Calculated properties

r2SCAN predicts that CoGaLa₂O₆ (R-3) has a static k value of 24.6. r2SCAN gives rocksalt vanadium mononitride a maximum on-site magnetic moment of 1.05 μ_B, a saturation magnetization of 0.00 T, an unsigned degree of spin polarisation at EF of 0.00 % and an energy by which FM order is favored over the best competing order of -141 meV per magnetic atom. HSE06 with spin-orbit coupling where it matters, over all directions gives digallium tritelluride (Cc) an electron effective mass m* of 0.33 m0. In the lab, Ga2Te3 (α, cubic, F-43m) shows an electron mass of 0.39 m_e. r2SCAN gives Ag₅Sc₄Tm (P4/mmm) (spin-orbit: if heavy) a r2SCAN resistivity of a square wire of width 8 nm at 300 K, including any spin-orbit correction of 27.5 μΩ cm.